Calculated properties

[DFT (PBE)] ZrNbCN (P3m1): density of states N(E) averaged over approximately EF ± 0.2 eV = 0.204 states/eV per atom, mean Fermi velocity ⟨vF⟩ = 4.713 10⁵ m/s